Calculated properties

KMnGeF5 (C2/c, monoclinic) | r2SCAN+U | volume 16.9 Å^3/atom
CaMgCu2Si2 (P-3m1) | r2SCAN | volume 17.0 Å^3/atom